Simulation summary

| Formula | Case | Functional | Remark | Result |
|---|---|---|---|---|
| short-circuited V(110)/Pca2_1-HfO2(001)/V(110) heterostructure | 8 cation monolayers, bcc vanadium epitaxially strained to the film, atomically sharp interfaces, single domain, P measured from cubic fluorite | LDA on r2SCAN+rVV10 geometries | the same calculation in r2SCAN+rVV10 missed its lab check; includes any change in the interface's bonding | electron barrier change ΔΦ_n upon polarization switching (away from the electrode minus toward it) 0.20 eV |
| short-circuited W(110)/Pca2_1-Hf0.5Zr0.5O2(001)/W(110) heterostructure | 8 cation planes thick, ordered alloy, bcc W strained to fit the film, abrupt single-domain model, polarization counted from cubic fluorite, with Mo in place of the metal of the electrode's first plane at its top interface, at the top electrode | RPBE on r2SCAN+rVV10 geometries | the same calculation in r2SCAN+rVV10 missed its lab check; includes any change in the interface's bonding | electron barrier change ΔΦ_n upon polarization switching (away from the electrode minus toward it) 0.00 eV |
| FE HfO2(001) (Pca2_1) between Co-terminated CoSi2(001) plates with no voltage across them | idealized single-domain stack with sharp interfaces, film of 8 cation planes, its in-plane lattice imposed on CoSi2 (CaF2 prototype), polarization taken as the change from cubic fluorite | r2SCAN+rVV10 | this method missed its lab check; the electrode is strained by up to 5.6%; includes any change in the interface's bonding | electron barrier change ΔΦ_n upon polarization switching (away from the electrode minus toward it) -1.65 eV; effective electrode screening length (λ_eff) -0.102 angstrom |
| wurtzite Al0.67Sc0.33N(0001) film sandwiched between Ti-terminated TiN(111) electrodes under short-circuit conditions | 8 cation planes thick, ordered alloy with zigzag chains of the rarer cation, rock-salt TiN strained to fit the film, single domain, with Mg in place of all the outermost cations at its top interface, at the top electrode | PBEsol with a finer k-mesh on r2SCAN+rVV10 geometries | the same calculation in r2SCAN+rVV10 missed its lab check; the electrode is strained by up to 5.6%; an interface reacted; includes any change in the interface's bonding | electron barrier change ΔΦ_n upon polarization switching (away from the electrode minus toward it) 0.45 eV |
| a shorted capacitor of polar (Pca21) Hf0.5Zr0.5O2 (001) between Mo(110) electrodes | 8 cation planes thick, ordered alloy, bcc Mo strained to fit the film, abrupt single-domain model, polarization counted from cubic fluorite, with Ti in place of the metal of the electrode's first plane at its top interface, at the top electrode | TASK on r2SCAN+rVV10 geometries | the same calculation in r2SCAN+rVV10 missed its lab check; a band edge is near the Fermi level in r2SCAN+rVV10, so carriers may spill into the film; electrons in the film probably pin an interface's barrier; includes any change in the interface's bonding | electron barrier change ΔΦ_n upon polarization switching (away from the electrode minus toward it) 0.88 eV |
| wurtzite-phase Al0.67Sc0.33N(0001) layer between two molybdenum (110) contacts held at the same potential | 8 cation planes thick, ordered alloy with zigzag chains of the rarer cation, bcc Mo strained to fit the film, abrupt single-domain model, with Hf in place of all the outermost cations at its top interface, at the bottom electrode | LDA on r2SCAN+rVV10 geometries | the same calculation in r2SCAN+rVV10 missed its lab check; includes any change in the interface's bonding | electron barrier change ΔΦ_n upon polarization switching (away from the electrode minus toward it) -0.49 eV |